Simulation summary

SmInS3 (space group Pnma), U: 5, valence: 3 / r2SCAN+U, with Sm³⁺ and U = 5 eV / position of the highest filled 4f level by r2SCAN+U: -5.2 eV